Formula  Symmetry  Case  Method  Remark  Result
BaCaOsO₆  No. 143  -  r2SCAN  -  density 6.476 g/cm³; mean distance to the nearest neighbour 2.003 Å; lattice constant a 5.559 Å; lattice constant c 4.442 Å; mean distance from Ca to its 6 nearest neighbours 2.459 Å; mean distance from Ba to its 6 nearest neighbours 2.724 Å
Y2SSe2  Immm  -  PET-OMAD-S (machine-learned potential)  -  volume 26.7 Å³/atom
B7P2Bi3Sb2  R3m  -  PET-MAD-S 1.6 (machine-learned potential)  -  lowest optical phonon at the zone centre (negative if imaginary) 42.48 cm⁻¹
La₁₀MgCd  No. 139  -  PBEsol  -  bulk modulus 29 GPa
CdZn2S3  I-4m2  -  Stillinger-Weber (force field)  -  bulk modulus 75 GPa
Ge5Sn3  P-4m2  -  PBEsol  without LO-TO splitting  top optical phonon 253 cm-1
MgLu₂Ag  No. 225  -  r2SCAN+SOC  -  density of states within about 0.2 eV of the Fermi level 0.700 states/eV per atom; mean Fermi velocity 4.735 10⁵ m/s
Zn₂Si  No. 225  (001)-plane biaxial strain: -1%  PET-MAD-S 1.6 (machine-learned potential)  without LO-TO splitting  top optical phonon 218 cm-1